DFT results

Crystal, Space group, Theory, Result
Hf3Te4, P63/m, r2SCAN+rVV10, "ε″ (interband, 0.5 eV) 34; ε″ (interband, 0.75 eV) 32; ε″ (interband, 1 eV) 35; ε″ (interband, 1.25 eV) 14; ε″ (interband, 1.5 eV) 8.1; ε″ (interband, 2 eV) 6.8"
MoCrGaC, P-6m2, r²SCAN, reflectivity (450 nm) 47 %; reflectivity (550 nm) 46 %; reflectivity (633 nm) 50 %; reflectivity (650 nm) 50 %
Mn3Rh, Immm, r²SCAN, "lightness in the CIE L*a*b* color space 80; CIELAB a* 0.00; CIELAB b* (+ yellow, − blue) 3; C* value in CIELAB color space 3"
Na3OBr antiperovskite, -, r²SCAN, E_hull 0.0 meV atom⁻¹; cohesive energy 3.04 eV per atom; calculated density 2.93 g/cm3